Calculated properties

* *N2H4 + *O → *NH2NH + *OH on Ru(10-15): rev-vdW-DF2 (remark: the barrier may be too low, as DFT didn't follow the whole path) transition-state N–H bond length for the bond being broken 1.41 angstrom, hydrogen-oxygen distance in the activated complex (bond being formed) 1.15 angstrom, absolute value of the transition-state imaginary frequency, frozen slab 676 cm⁻¹, net Bader charge of the adsorbate at the transition state -0.76 e, change in forward activation energy on including zero-point energy -0.14 eV
* amorphous MoO3 with 4.1 OH per nm² (a model of molybdenum's native oxide), reaction [C2H3O2]* + Hf(NMe2)4 → NMe2* + [C2H3O2]Hf(NMe2)3* (Hf(NMe2)4 = tetrakis(dimethylamido)hafnium) at a full inhibitor layer of acetic acid (bound by AcOH + OH* → C2H3O2* + H2O; 4.1 per nm²), less one molecule per cell,, 1.46 nm² cell, gas at 10 Pa: transition-state theory on optB88-vdW//r²SCAN+rVV10 (remark: not checked against measurements; from a constrained structure, not a true saddle; its electronic state is in doubt; one patch of a glass that a learned potential made; the reference layer relaxed to a lower form; with estimated vibrations) log10 of the first-order rate constant for reaction of the adsorbed species, in s⁻¹, at 250 °C 9.9
* IrAl (space group Pm-3m), unsupported 1.06-nm-thick nanosheet with (110) faces, made, d = 5 ML, current parallel to [001], T = 300 K: r²SCAN (remark: not checked against measurements) ballistic electrical conductance per unit transverse length 10.8 G₀/nm, Sharvin conductance per unit area 0.791 ×10¹⁵ S/m², bulk-normalized ballistic conductance per area 2.45, σ/σ_bulk (same constant τ) 2.26
* hydrogenated amorphous silicon (a-Si:H) containing 10% hydrogen (H12Si108 supercell), one CH4 molecule, TS geometry at one supercell's bottleneck, centred 1 Å from the nearest atom of the empty host, with a closest H–Si contact of 2.10 Å: r²SCAN+rVV10 (remark: a learned potential made the glass; bonds of the glass change; what the saddle joins is unconfirmed; the barrier is only a lower bound for its path; one of the path's saddles is unconfirmed, so the barrier may be too low; a lower path may be missing) maximum guest harmonic frequency in the frozen-host approximation 3120 cm⁻¹, 2nd highest guest harmonic frequency in the frozen-host approximation 3080 cm⁻¹, 3rd highest guest harmonic frequency in the frozen-host approximation 2880 cm⁻¹, rigid-host harmonic frequency ω of guest mode 4 (in descending order of frequency) 2040 cm⁻¹, rigid-host harmonic frequency ω of guest mode 5 (in descending order of frequency) 1340 cm⁻¹, rigid-host harmonic frequency ω of guest mode 6 (in descending order of frequency) 1300 cm⁻¹